When the V_Hf (q = 0) defect in SnHfO4 (#65) (24-atom cell, from the pure elements) is calculated with SevenNet-0 (machine-learned potential), the E_f is 16.70 eV.
We ran RPBE on a neutral Si-on-Li antisite (11-fold site) in Li2Si (R-3m) (24-atom cell, Si-rich) and found that its E_f is 0.93 eV.
We ran PBE+D4 on the Se_S (q = 0) defect in InGa3Se3S (#156) (32-atom cell, from the pure elements) (remark: doubtful: it includes the strain energy of another functional's geometry) and found that its E_f is 0.28 eV.
When the Zn_i (q = 0) defect in Cd3ZnS4 (#111) (under -0.5% of biaxial strain in the (001) plane, 32-atom cell, from the pure elements) is calculated with PET-OMat-S (machine-learned potential), the E_f is 2.13 eV.